First-principles data

compound & symmetry & case & method & result \\
\hline
CrPt$_2$Ni & P4/mmm & - & HSE & density of states within about 0.4 eV of the Fermi level 0.496 states/eV per atom; spin polarisation near the Fermi level 5.94 %; largest spin moment on one atom 3.413 μB \\
Ba$_3$ZrCr$_2$O$_9$ & P-3m1 & neutral interstitial H atom, 30-atom cell & GGA-PBEsol & density of states within about 0.4 eV of the Fermi level 0.326 states/eV per atom; spin polarisation near the Fermi level 95.37 %; net spin moment of the cell 9 μB; largest spin moment on one atom 1.851 μB \\
Ni$_3$Cu$_3$S$_8$ & R-3m & Li substitutional on Cu (6-fold site), 1 in 6 & r2SCAN+SOC & density of states within about 0.4 eV of the Fermi level 0.576 states/eV per atom \\
IrSn & P-3m1 & Lu substitutional on Sn, 1 in 18 & HSEsol & density of states within about 0.4 eV of the Fermi level 0.293 states/eV per atom \\
Y$_6$Ni$_2$Li$_3$CuAl$_6$ & P-6 & - & GGA-PBEsol & density of states within about 0.4 eV of the Fermi level 0.803 states/eV per atom; energy of mixing from Y3NiCu2Al3 and Y3NiLi2Al3 in the P-62m structure 3.207 meV/atom \\
Ti2WMoC3 & P1 & Nb substituting for Mo, 1 in 4 & r²SCAN & density of states within about 0.4 eV of the Fermi level 0.354 states/eV per atom \\
ordered PtSe$_{1.8}$Te$_{0.2}$ & P3m1 & neutral Se vacancy (site 6 of 9), 60-atom cell & HSE12 & density of states within about 0.4 eV of the Fermi level 0.135 states/eV per atom \\
Sc$_6$Sb$_2$P & P-62m & In substitutional on Sb, 25% In & vdW-DF-cx & density of states within about 0.4 eV of the Fermi level 1.215 states/eV per atom \\
BaAu3Si & I4mm & - & r2SCAN+SOC & density of states within about 0.4 eV of the Fermi level 0.397 states/eV per atom \\
Ba2In7Al & P-4m2 & neutral In-on-Al antisite, 40-atom cell & HSE & density of states within about 0.4 eV of the Fermi level 0.240 states/eV per atom \\
Sc$_2$TiGa$_9$ & P4/mmm & - & AM05 & density of states within about 0.4 eV of the Fermi level 0.410 states/eV per atom \\
Nb$_3$Au$_2$ & I4/mmm & As substitutional on Au, 1 in 10 & optB88-vdW & density of states within about 0.4 eV of the Fermi level 0.625 states/eV per atom \\
Hf$_3$Co$_6$B$_3$SiGe$_2$ & Fmm2 & - & r2SCAN+rVV10 & density of states within about 0.4 eV of the Fermi level 0.438 states/eV per atom; energy of mixing from HfCo2BSi and HfCo2BGe in the I4mm structure 2.934 meV/atom \\
D019 WIr$_3$ & P6$_3$/mmc & Ru substitutional on Ir, 1 in 18 & GGA-PBEsol & density of states within about 0.4 eV of the Fermi level 0.519 states/eV per atom \\
TiNbGaC & P6$_3$mc & neutral Ga vacancy, 32-atom cell & vdW-DF2 & density of states within about 0.4 eV of the Fermi level 0.444 states/eV per atom \\
GaAl$_5$N$_5$As & Cm & - & TM & density of states within about 0.4 eV of the Fermi level 0.037 states/eV per atom \\
Zr$_5$AlC$_2$ & P-6m2 & neutral C vacancy, 32-atom cell & r²SCAN & density of states within about 0.4 eV of the Fermi level 0.611 states/eV per atom \\
LaTiPO & P4/nmm & S substitutional on P, 1 in 8 & r²SCAN & density of states within about 0.4 eV of the Fermi level 0.462 states/eV per atom \\
Zr$_2$TiCN$_2$ & P3m1 & Ta substitutional on Zr (next to 3 C and 3 N), 1 in 8 & optB88-vdW & density of states within about 0.4 eV of the Fermi level 0.346 states/eV per atom \\
Ca8PdAu5 & I-4 & neutral H interstitial, 28-atom cell & optB86b-vdW & density of states within about 0.4 eV of the Fermi level 0.505 states/eV per atom \\
AgCu8 & C2/m & - & r²SCAN & density of states within about 0.4 eV of the Fermi level 0.283 states/eV per atom \\
WFe$_4$Al & F-43m & Ga substitutional on Al, 1 in 4 & GGA-PBEsol & density of states within about 0.4 eV of the Fermi level 1.003 states/eV per atom; spin polarisation near the Fermi level -12.10 %; net spin moment of the cell 23.1 μB; largest spin moment on one atom 1.542 μB \\
RhCu$_7$ & Fm-3m & neutral interstitial H atom, 32-atom cell & TM & density of states within about 0.4 eV of the Fermi level 0.435 states/eV per atom \\
TiMo$_7$ & P4/mmm & neutral Ti-on-Mo antisite (site 4 of 4), 32-atom cell & HSE & density of states within about 0.4 eV of the Fermi level 0.451 states/eV per atom \\
L12 NbCo$_3$ & Pm-3m & - & BEEF-vdW & density of states within about 0.4 eV of the Fermi level 1.110 states/eV per atom \\
SrPdIn$_2$Ga$_2$ & Cmc2$_1$ & - & BLYP & density of states within about 0.4 eV of the Fermi level 0.415 states/eV per atom \\
Sc$_5$Co$_2$Ag & Fmmm & Cd substitutional on Ag, 1 in 4 & DFT-LDA & density of states within about 0.4 eV of the Fermi level 1.057 states/eV per atom \\
BaMgZn$_2$ & R-3m & Ag substitutional on Mg, 25% Ag & MVS & density of states within about 0.4 eV of the Fermi level 0.628 states/eV per atom \\
WMo$_8$ & I4/mmm & - & GGA-PBEsol & density of states within about 0.4 eV of the Fermi level 0.632 states/eV per atom \\
TiGa$_6$ & P6$_3$/mmc & Nb substitutional on Ti, 1 in 6 & HSE & density of states within about 0.4 eV of the Fermi level 0.344 states/eV per atom \\
MgAu$_8$Ga$_2$ & P-1 & neutral Ga vacancy, 33-atom cell & MS1 & density of states within about 0.4 eV of the Fermi level 0.253 states/eV per atom \\
MnFeRh4Al2 & P4/mmm & neutral Rh vacancy, 32-atom cell & r²SCAN & density of states within about 0.4 eV of the Fermi level 0.301 states/eV per atom; spin polarisation near the Fermi level 27.58 %; net spin moment of the cell 34.11 μB; largest spin moment on one atom 3.878 μB \\